Task: estimate the r2SCAN result for ZrAl<sub>2</sub>Ge (space group I4/mmm, tetragonal).
Answer: volume 17.3 Å³ per atom

Task: estimate the vdW-DF-cx result for NdOsI (space group P-3m1, trigonal).
Answer: volume 30.2 Å³ per atom

Task: estimate the r²SCAN+rVV10 result for Bi<sub>3</sub>Sb<sub>2</sub>Te<sub>2</sub> (space group C2/m, monoclinic).
Answer: volume 34.8 Å³ per atom

Q: What does r²SCAN+rVV10 give for Sr<sub>6</sub>HfSe<sub>8</sub> (space group Fm-3m, cubic)?
A: The volume is 31.1 Å³ per atom.